| Compound | System | Theory | Remark | Result |
|---|---|---|---|---|
| amorphous SiO2 slab bearing 4.1 OH per square nanometer of surface | band of the bend of OH bonded to Si (mixed with the Si-O stretch of OH bonded to Si; motion of the slab's own bonds; the higher in wavenumber of 2 such; one mode per cell) at the reacting site before the step O-H* + Si2Cl6 → O-Si(SiCl3)Cl2* + HCl (SiCl3 = trichlorosilyl), slab model with a cell area of 1.5 nm² | r2SCAN+rVV10 | such values missed their lab check in r2SCAN+rVV10; one small patch, and a learned potential made the glass; less sure, as it couples to atoms that were held | harmonic wavenumber 868 cm-1 |
| H interstitial in low-density amorphous InGaZnO4 (5.53 g/cm³) | simulation cell of 168 atoms, sample ID 4 | HSE06 (relaxed in HSE06) | a learned potential made the glass; not checked against measurements; the RPA puts such levels lower in energy; corrected for the glass's own relaxation | transition level below conduction band (+1/-1, between each charge's most stable site, counting only the hydride at -1) -0.69 eV; transition level below conduction band (+1/-1, between each charge's most stable site) -0.16 eV |